compound; symmetry; theory; result
FeGa2SeS3; P1, triclinic; r²SCAN; "field gradient Vzz (Fe) 13.0 ×10²¹ V/m²; field gradient's asymmetry (Fe) 0.94; field gradient Vzz (Se) -20.6 ×10²¹ V/m²; field gradient's asymmetry (Se) 0.61"
Cs4MnCl6; Cc; r2SCAN+U+rVV10; "field gradient Vzz (Mn) 0.74 ×10²¹ V/m²; field gradient's asymmetry (Mn) 0.84; quadrupole coupling size (Mn) 5.93 MHz; highest NQR line (Mn) 1.61 MHz"
Y8Si3Te3Se; R-3m, rhombohedral; r2SCAN+rVV10; "field gradient Vzz (Si) 0.47 ×10²¹ V/m²; field gradient's asymmetry (Si) 0.72; field gradient Vzz (Te) -4.55 ×10²¹ V/m²; field gradient's asymmetry (Te) 0.32; field gradient Vzz (Se) 0.39 ×10²¹ V/m²; field gradient's asymmetry (Se) 0.00"
Y3Pd2Zn3; P-62m, hexagonal; r²SCAN; "field gradient Vzz (Zn) 4.43 ×10²¹ V/m²; field gradient's asymmetry (Zn) 0.83; quadrupole coupling size (Zn) 13.1 MHz; highest NQR line (Zn) 3.55 MHz"
(NH3OH)3PO4; R3c, rhombohedral; r2SCAN+rVV10; "field gradient Vzz (N) 9.25 ×10²¹ V/m²; field gradient's asymmetry (N) 0.18; quadrupole coupling size (N) 4.57 MHz; highest NQR line (N) 3.63 MHz; field gradient Vzz (P) -0.27 ×10²¹ V/m²; field gradient's asymmetry (P) 0.00"
MgCo4P12O36; P1, triclinic; r2SCAN+U; "field gradient Vzz (Mg) -0.82 ×10²¹ V/m²; field gradient's asymmetry (Mg) 0.87; quadrupole coupling size (Mg) 3.97 MHz; highest NQR line (Mg) 1.07 MHz"
Cs2Rb3IrO6; C2/m, monoclinic; r²SCAN; "field gradient Vzz (Cs) 20.3 ×10²¹ V/m²; field gradient's asymmetry (Cs) 0.06; quadrupole coupling size (Cs) 1.69 MHz; highest NQR line (Cs) 0.361 MHz"
Ni2PdGa2; P4/mbm, tetragonal; r²SCAN; "field gradient Vzz (Ni) -0.57 ×10²¹ V/m²; field gradient's asymmetry (Ni) 0.97; quadrupole coupling size (Ni) 2.24 MHz; highest NQR line (Ni) 1.28 MHz; field gradient Vzz (Pd) -3.53 ×10²¹ V/m²; field gradient's asymmetry (Pd) 0.00"
Mg2In3TiS8; R-3m, rhombohedral; r²SCAN; "field gradient Vzz (Mg) 0.31 ×10²¹ V/m²; field gradient's asymmetry (Mg) 0.00; quadrupole coupling size (Mg) 1.48 MHz; highest NQR line (Mg) 0.445 MHz; field gradient Vzz (In) -2.02 ×10²¹ V/m²; field gradient's asymmetry (In) 0.14"
AuInAs2; P2/m; r²SCAN; "field gradient Vzz (In) -3.43 ×10²¹ V/m²; field gradient's asymmetry (In) 0.89; quadrupole coupling size (In) 64.0 MHz; highest NQR line (In) 9.94 MHz; field gradient Vzz (As) 6.81 ×10²¹ V/m²; field gradient's asymmetry (As) 0.15"
LaRhIrGa2; P4/nmm; r²SCAN; "field gradient Vzz (La) 1.08 ×10²¹ V/m²; field gradient's asymmetry (La) 0.00; quadrupole coupling size (La) 5.38 MHz; highest NQR line (La) 1.15 MHz; field gradient Vzz (Rh) 11.5 ×10²¹ V/m²; field gradient's asymmetry (Rh) 0.00"
ZrTi2Cu2Zn2; C2/m, monoclinic; r²SCAN; "field gradient Vzz (Zn) -3.34 ×10²¹ V/m²; field gradient's asymmetry (Zn) 0.22; quadrupole coupling size (Zn) 9.87 MHz; highest NQR line (Zn) 2.93 MHz"
RbBa3TaO6; R-3c, rhombohedral; r²SCAN; "field gradient Vzz (Rb) -20.4 ×10²¹ V/m²; field gradient's asymmetry (Rb) 0.00; quadrupole coupling size (Rb) 65.8 MHz; highest NQR line (Rb) 32.9 MHz; field gradient Vzz (Ba) -19.5 ×10²¹ V/m²; field gradient's asymmetry (Ba) 0.08"
Cu2AuGeS4; I-42m, tetragonal; r²SCAN; "field gradient Vzz (Cu) -0.80 ×10²¹ V/m²; field gradient's asymmetry (Cu) 0.00; quadrupole coupling size (Cu) 4.28 MHz; highest NQR line (Cu) 2.14 MHz; field gradient Vzz (Ge) -1.15 ×10²¹ V/m²; field gradient's asymmetry (Ge) 0.00"
Fe2PtO6; Pnnm; r2SCAN+U; "field gradient Vzz (Fe) 2.22 ×10²¹ V/m²; field gradient's asymmetry (Fe) 0.08"
Mg2CoH4; Cmcm, orthorhombic; r²SCAN; "field gradient Vzz (Mg) -2.00 ×10²¹ V/m²; field gradient's asymmetry (Mg) 0.64; quadrupole coupling size (Mg) 9.64 MHz; highest NQR line (Mg) 2.71 MHz; field gradient Vzz (Co) -1.78 ×10²¹ V/m²; field gradient's asymmetry (Co) 0.58"
YBi2; I4/mcm, tetragonal; r2SCAN+rVV10; "field gradient Vzz (Y) -2.33 ×10²¹ V/m²; field gradient's asymmetry (Y) 0.00; field gradient Vzz (Bi) -82.1 ×10²¹ V/m²; field gradient's asymmetry (Bi) 0.80; quadrupole coupling size (Bi) 837 MHz; highest NQR line (Bi) 132 MHz"
SnB4O7; Pmn21; r²SCAN; "field gradient Vzz (Sn) -11.7 ×10²¹ V/m²; field gradient's asymmetry (Sn) 0.30"
BaIrAl3; Imma, orthorhombic; r²SCAN; "field gradient Vzz (Ba) 5.78 ×10²¹ V/m²; field gradient's asymmetry (Ba) 0.48; quadrupole coupling size (Ba) 33.0 MHz; highest NQR line (Ba) 17.1 MHz"
NpB2O6; C2, monoclinic; r2SCAN+rVV10; "field gradient Vzz (B) 2.52 ×10²¹ V/m²; field gradient's asymmetry (B) 0.41; quadrupole coupling size (B) 2.47 MHz; highest NQR line (B) 1.27 MHz"
Hf4As3P; P-3m1, trigonal; r²SCAN; "field gradient Vzz (P) 0.75 ×10²¹ V/m²; field gradient's asymmetry (P) 0.00"
HfFe2Si2; I4/mmm, tetragonal; r²SCAN; "field gradient Vzz (Hf) 3.05 ×10²¹ V/m²; field gradient's asymmetry (Hf) 0.00; quadrupole coupling size (Hf) 248 MHz; highest NQR line (Hf) 53.2 MHz; field gradient Vzz (Fe) 1.60 ×10²¹ V/m²; field gradient's asymmetry (Fe) 0.00"
Y2ScGa2; C2/m, monoclinic; r²SCAN; "field gradient Vzz (Sc) -2.24 ×10²¹ V/m²; field gradient's asymmetry (Sc) 0.34; quadrupole coupling size (Sc) 11.9 MHz; highest NQR line (Sc) 2.52 MHz"
UNiAl; P-62m, hexagonal; r²SCAN; "field gradient Vzz (Al) -0.53 ×10²¹ V/m²; field gradient's asymmetry (Al) 0.78; quadrupole coupling size (Al) 1.89 MHz; highest NQR line (Al) 0.517 MHz"
MgNb4S8; P63/mmc, hexagonal; r²SCAN; "field gradient Vzz (Mg) -0.76 ×10²¹ V/m²; field gradient's asymmetry (Mg) 0.00; quadrupole coupling size (Mg) 3.66 MHz; highest NQR line (Mg) 1.10 MHz"
La5Sc4Ge4; I4/m; r²SCAN; "field gradient Vzz (Sc) -1.86 ×10²¹ V/m²; field gradient's asymmetry (Sc) 0.15; quadrupole coupling size (Sc) 9.90 MHz; highest NQR line (Sc) 2.12 MHz; field gradient Vzz (Ge) 3.48 ×10²¹ V/m²; field gradient's asymmetry (Ge) 0.54"
LaYPt2Ge4; Immm, orthorhombic; r²SCAN; "field gradient Vzz (La) 4.57 ×10²¹ V/m²; field gradient's asymmetry (La) 0.09; quadrupole coupling size (La) 22.8 MHz; highest NQR line (La) 4.87 MHz; field gradient Vzz (Y) -2.21 ×10²¹ V/m²; field gradient's asymmetry (Y) 0.52"
BaSi(PO4)2; C2/m, monoclinic; r²SCAN; "field gradient Vzz (P) -2.45 ×10²¹ V/m²; field gradient's asymmetry (P) 0.01"
Ba2PdOsO6; C2/m, monoclinic; r²SCAN; "field gradient Vzz (Ba) 8.70 ×10²¹ V/m²; field gradient's asymmetry (Ba) 0.76; quadrupole coupling size (Ba) 49.7 MHz; highest NQR line (Ba) 27.1 MHz"
RaHf(AsO4)2; C2/m; r²SCAN; "field gradient Vzz (As) -6.74 ×10²¹ V/m²; field gradient's asymmetry (As) 0.03; quadrupole coupling size (As) 50.7 MHz; highest NQR line (As) 25.4 MHz"
RaSiH6; R-3m, rhombohedral; r²SCAN; "field gradient Vzz (Ra) -2.19 ×10²¹ V/m²; field gradient's asymmetry (Ra) 0.00; field gradient Vzz (Si) -0.99 ×10²¹ V/m²; field gradient's asymmetry (Si) 0.00; field gradient Vzz (H) 0.99 ×10²¹ V/m²; field gradient's asymmetry (H) 0.23"
Ni8Ir2Zn; C2/m, monoclinic; r²SCAN; "field gradient Vzz (Zn) -0.80 ×10²¹ V/m²; field gradient's asymmetry (Zn) 0.22; quadrupole coupling size (Zn) 2.35 MHz; highest NQR line (Zn) 0.698 MHz"